First-principles data

Sr₂TlIO₆ (R3) | DFT (r2SCAN) | electron occupation of the 6s subshell per thallium atom 1.8 | thallium 6s band centre (filled states only, valence band top at zero) -3.15 eV | electron occupation of the 6p subshell per thallium atom 0.7 | thallium 6p band centre (filled states only, valence band top at zero) -2.59 eV | electron occupation of the 5p subshell per iodine atom 1.4 | iodine 5p band centre (filled states only, valence band top at zero) -6.05 eV
AlZn₁₂Ag₃ (P4/mmm) | DFT (r2SCAN) | electron occupation of the 4d subshell per silver atom 9.8 | occupied Ag 4d band center relative to the Fermi level -5.75 eV | electron occupation of the 3d subshell per zinc atom 10 | occupied Zn 3d band center relative to the Fermi level -8.00 eV | electron occupation of the 3p subshell per aluminum atom 3.4 | occupied Al 3p band center relative to the Fermi level -4.31 eV
Sn₄Ir₃RhLa₂ (P4̄m2) | DFT (r2SCAN) | electron occupation of the 5d subshell per lanthanum atom 2.0 | occupied La 5d band center relative to the Fermi level -2.46 eV | electron occupation of the 4f subshell per lanthanum atom 0.2 | occupied La 4f band center relative to the Fermi level -1.67 eV | electron occupation of the 4d subshell per rhodium atom 8.4 | occupied Rh 4d band center relative to the Fermi level -2.43 eV
Pu₂CaKBr₈ (P2/m) | r2SCAN+U | electron occupation of the 3p subshell per potassium atom 6.0 | occupied K 3p band center relative to the Fermi level -14.75 eV | electron occupation of the 6d subshell per plutonium atom 1.5 | electron occupation of the 5f subshell per plutonium atom 5.6 | occupied Pu 5f band center relative to the Fermi level -1.42 eV | electron occupation of the 4p subshell per bromine atom 5.5
FeSnF₆·6H₂O (R3̄) | r2SCAN+U+rVV10 | electron occupation of the 2p subshell per oxygen atom 5.1 | oxygen 2p band centre (filled states only, valence band top at zero) -5.88 eV | electron occupation of the 1s subshell per hydrogen atom 0.3 | hydrogen 1s band centre (filled states only, valence band top at zero) -9.06 eV | electron occupation of the 2p subshell per fluorine atom 5.6 | fluorine 2p band centre (filled states only, valence band top at zero) -5.70 eV
La2Au4Zn3Sn (P-4m2) | DFT (r2SCAN) | electron occupation of the 3d subshell per zinc atom 10 | occupied Zn 3d band center relative to the Fermi level -7.48 eV | electron occupation of the 5s subshell per tin atom 1.5 | occupied Sn 5s band center relative to the Fermi level -7.77 eV | electron occupation of the 5p subshell per tin atom 3.3 | occupied Sn 5p band center relative to the Fermi level -3.17 eV
Ga₈CoDy₂ (P4/mmm) | DFT (r2SCAN) | electron occupation of the 4p subshell per gallium atom 2.0 | occupied Ga 4p band center relative to the Fermi level -3.58 eV
In₇Ag₅Ca (Imm2) | DFT (r2SCAN) | electron occupation of the 4d subshell per silver atom 9.8 | occupied Ag 4d band center relative to the Fermi level -5.38 eV | electron occupation of the 5s subshell per indium atom 1.3 | occupied In 5s band center relative to the Fermi level -5.54 eV | electron occupation of the 5p subshell per indium atom 2.3 | occupied In 5p band center relative to the Fermi level -3.36 eV
Pt₂Co₃Nb₂ (C2/m) | DFT (r2SCAN) | electron occupation of the 4d subshell per niobium atom 4.3 | occupied Nb 4d band center relative to the Fermi level -3.10 eV | electron occupation of the 3d subshell per cobalt atom 7.8 | occupied Co 3d band center relative to the Fermi level -2.20 eV | electron occupation of the 5d subshell per platinum atom 8.9 | occupied Pt 5d band center relative to the Fermi level -4.05 eV
La2Rh3IrGe4 (P-4m2) | DFT (r2SCAN) | electron occupation of the 5d subshell per iridium atom 8.0 | occupied Ir 5d band center relative to the Fermi level -3.36 eV | electron occupation of the 4s subshell per germanium atom 1.3 | occupied Ge 4s band center relative to the Fermi level -9.52 eV | electron occupation of the 4p subshell per germanium atom 2.7 | occupied Ge 4p band center relative to the Fermi level -3.79 eV
VPaSr₂S₆ (P2₁/c) | DFT (r2SCAN) | electron occupation of the 6d subshell per protactinium atom 2.9 | electron occupation of the 5f subshell per protactinium atom 1.7 | protactinium 5f band centre (filled states only, valence band top at zero) -1.83 eV | electron occupation of the 3d subshell per vanadium atom 3.6 | vanadium 3d band centre (filled states only, valence band top at zero) -1.92 eV | electron occupation of the 3p subshell per sulfur atom 4.8
C₁₅H₁₄O₆ (P2₁) | r2SCAN+rVV10 | electron occupation of the 2p subshell per carbon atom 2.6 | carbon 2p band centre (filled states only, valence band top at zero) -4.60 eV | electron occupation of the 1s subshell per hydrogen atom 0.7 | hydrogen 1s band centre (filled states only, valence band top at zero) -4.94 eV | electron occupation of the 2p subshell per oxygen atom 4.5 | oxygen 2p band centre (filled states only, valence band top at zero) -3.20 eV
WBa₄N₄Cl₂ (P2₁/m) | r2SCAN+rVV10 | electron occupation of the 3p subshell per chlorine atom 5.7 | chlorine 3p band centre (filled states only, valence band top at zero) -4.08 eV
C₁₆H₁₂CdN₁₀O₆ (P1̄) | r2SCAN+rVV10 | electron occupation of the 4d subshell per cadmium atom 9.9 | cadmium 4d band centre (filled states only, valence band top at zero) -6.24 eV | electron occupation of the 2p subshell per carbon atom 2.6 | carbon 2p band centre (filled states only, valence band top at zero) -4.75 eV | electron occupation of the 2p subshell per oxygen atom 4.4 | oxygen 2p band centre (filled states only, valence band top at zero) -3.20 eV
Ni₄Ca₄Si₃ (Cmcm) | DFT (r2SCAN) | electron occupation of the 3d subshell per nickel atom 9.0 | occupied Ni 3d band center relative to the Fermi level -2.00 eV | electron occupation of the 3p subshell per silicon atom 3.7 | occupied Si 3p band center relative to the Fermi level -2.81 eV
CuAuSb (F-43m) | DFT (r2SCAN) | electron occupation of the 5p subshell per antimony atom 3.6 | occupied Sb 5p band center relative to the Fermi level -3.78 eV
RhLaSb (Pnma) | DFT (r2SCAN) | electron occupation of the 5s subshell per antimony atom 1.5 | occupied Sb 5s band center relative to the Fermi level -9.69 eV | electron occupation of the 5p subshell per antimony atom 3.4 | occupied Sb 5p band center relative to the Fermi level -3.13 eV
FeMnCrSb (F4̄3m) | DFT (r2SCAN) | electron occupation of the 5s subshell per antimony atom 1.5 | occupied Sb 5s band center relative to the Fermi level -11.32 eV | electron occupation of the 5p subshell per antimony atom 3.8 | occupied Sb 5p band center relative to the Fermi level -5.08 eV
YAg2Ga2 (P4/nmm) | DFT (r2SCAN) | electron occupation of the 4p subshell per gallium atom 2.5 | occupied Ga 4p band center relative to the Fermi level -2.78 eV
Ag₂SeF₆ (C2/m) | DFT (r2SCAN) | electron occupation of the 4d subshell per silver atom 9.9 | silver 4d band centre (filled states only, valence band top at zero) -1.36 eV | electron occupation of the 4p subshell per selenium atom 1.7 | selenium 4p band centre (filled states only, valence band top at zero) -7.42 eV | electron occupation of the 2p subshell per fluorine atom 5.5 | fluorine 2p band centre (filled states only, valence band top at zero) -4.49 eV
RuLa₆I₁₀ (P1̄) | r2SCAN+rVV10 | electron occupation of the 5p subshell per iodine atom 5.3 | iodine 5p band centre (filled states only, valence band top at zero) -4.09 eV
C6H7BrO4 (P-1) | r2SCAN+rVV10 | electron occupation of the 2p subshell per carbon atom 2.5 | carbon 2p band centre (filled states only, valence band top at zero) -4.51 eV | electron occupation of the 1s subshell per hydrogen atom 0.7 | hydrogen 1s band centre (filled states only, valence band top at zero) -4.77 eV | electron occupation of the 2p subshell per oxygen atom 4.6 | oxygen 2p band centre (filled states only, valence band top at zero) -3.60 eV
Mo₂CaO₇ (P2₁) | DFT (r2SCAN) | electron occupation of the 4d subshell per molybdenum atom 3.4 | molybdenum 4d band centre (filled states only, valence band top at zero) -3.51 eV | electron occupation of the 2p subshell per oxygen atom 4.8 | oxygen 2p band centre (filled states only, valence band top at zero) -1.89 eV
Ru₂Sr₄O₉ (P321) | DFT (r2SCAN) | electron occupation of the 4d subshell per ruthenium atom 5.6 | ruthenium 4d band centre (filled states only, valence band top at zero) -4.21 eV | electron occupation of the 2p subshell per oxygen atom 5.0 | oxygen 2p band centre (filled states only, valence band top at zero) -2.80 eV
PuFe2GeC (Cmcm) | DFT (r2SCAN) | electron occupation of the 6d subshell per plutonium atom 2.6 | electron occupation of the 5f subshell per plutonium atom 5.2 | occupied Pu 5f band center relative to the Fermi level -1.33 eV | electron occupation of the 3d subshell per iron atom 6.7 | occupied Fe 3d band center relative to the Fermi level -2.73 eV | electron occupation of the 4s subshell per germanium atom 1.3
CaAlSi (P63/mmc) | DFT (r2SCAN) | electron occupation of the 3p subshell per aluminum atom 2.4 | occupied Al 3p band center relative to the Fermi level -3.60 eV | electron occupation of the 3p subshell per silicon atom 3.6 | occupied Si 3p band center relative to the Fermi level -3.04 eV
Ga₃ZnSc₄ (Pmm2) | DFT (r2SCAN) | electron occupation of the 3d subshell per scandium atom 1.9 | occupied Sc 3d band center relative to the Fermi level -1.44 eV | electron occupation of the 3d subshell per zinc atom 9.9 | occupied Zn 3d band center relative to the Fermi level -7.31 eV | electron occupation of the 4s subshell per gallium atom 1.2 | occupied Ga 4s band center relative to the Fermi level -6.57 eV
ordered VW₀.₈Mo₀.₂ (P4/mmm) | DFT (r2SCAN) | electron occupation of the 3d subshell per vanadium atom 3.9 | occupied V 3d band center relative to the Fermi level -1.60 eV | electron occupation of the 5d subshell per tungsten atom 5.0 | occupied W 5d band center relative to the Fermi level -2.18 eV | electron occupation of the 4d subshell per molybdenum atom 5.4 | occupied Mo 4d band center relative to the Fermi level -2.09 eV
Ag₂LaBa (Pmn2₁) | DFT (r2SCAN) | electron occupation of the 5p subshell per barium atom 6.0 | occupied Ba 5p band center relative to the Fermi level -14.26 eV | electron occupation of the 5d subshell per lanthanum atom 2.4 | occupied La 5d band center relative to the Fermi level -1.57 eV | electron occupation of the 4f subshell per lanthanum atom 0.1 | occupied La 4f band center relative to the Fermi level -1.94 eV
Rh₆Mn₅Sb (Immm) | DFT (r2SCAN) | electron occupation of the 3d subshell per manganese atom 5.5 | occupied Mn 3d band center relative to the Fermi level -2.57 eV | electron occupation of the 4d subshell per rhodium atom 8.5 | occupied Rh 4d band center relative to the Fermi level -2.51 eV | electron occupation of the 5s subshell per antimony atom 1.5 | occupied Sb 5s band center relative to the Fermi level -10.81 eV
MgTiPd14 (P4/mmm) | DFT (r2SCAN) | electron occupation of the 3d subshell per titanium atom 2.6 | occupied Ti 3d band center relative to the Fermi level -2.66 eV | electron occupation of the 4d subshell per palladium atom 9.3 | occupied Pd 4d band center relative to the Fermi level -2.64 eV
SnFrP (P6₃mc) | r2SCAN+rVV10 | electron occupation of the 5s subshell per tin atom 1.6 | tin 5s band centre (filled states only, valence band top at zero) -6.78 eV | electron occupation of the 5p subshell per tin atom 2.4 | electron occupation of the 3p subshell per phosphorus atom 3.9 | phosphorus 3p band centre (filled states only, valence band top at zero) -2.84 eV